DFT (PBEsol) predicts that C1 Ge4 Si5 [R3m] (-1% uniaxial strain parallel to [0001]) has a mean atomic volume of 19 Å^3/atom.